Calculated properties

Crystal & Space group & System & Functional & net magnetization [μ_B/atom] \\
\hline
TiVZn4 & P4/mmm & (110) surface, 3.8 Å film & PBEsol & 0.24 \\